Within DD-PBE0 on HSE06 geometries, Al on Hf's site next to interstitial Cu in monoclinic HfO2 (space group P21/c) (charge +1, spin 1/2, about C1 symmetry, nucleus: O with 1 Cu at 1.95 Å and 3 Hf at 2.14 to 2.23 Å, 1.95 Å from the atom with the most spin) is found to have an isotropic ¹⁷O hyperfine coupling a of -38.2 MHz, an axial ¹⁷O hyperfine coupling b (A∥ = a + 2b) of -15.5 MHz, a quadrupole coupling eQVzz/h of ¹⁷O of -3.18 MHz and a net spin on the atom (in its Voronoi cell) of 0.085 electrons.
Ag at an interstitial site (Ag_{i}) in α-Al2O3 (space group R-3c, #167) (charge +2, spin 1/2, about Ci symmetry, nucleus: O with 4 Al at 1.92 to 2.10 Å and 1 Ag at 2.07 Å, 2.07 Å from the atom with the most spin, mean of 4 alike) was studied in DD-PBE0 on HSE06 geometries, where its isotropic ¹⁷O hyperfine coupling a equals -42.5 MHz, its axial ¹⁷O hyperfine coupling b (A∥ = a + 2b) equals -24.1 MHz and its net spin on the atom (in its Voronoi cell) equals 0.131 electrons.
Within DD-PBE0 on HSE06 geometries, Rh incorporated on the Zr sublattice (Rh_{Zr}) in m-ZrO2 (charge +2, spin 3/2, about C1 symmetry, nucleus: O with 3 Zr at 2.06 to 2.14 Å, 5.25 Å from the atom with the most spin) (remark: a lower, rearranged state exists) is found to have an isotropic ¹⁷O hyperfine coupling a of -2.51 MHz, an axial ¹⁷O hyperfine coupling b (A∥ = a + 2b) of -3.49 MHz and a net spin on the atom (in its Voronoi cell) of 0.062 electrons.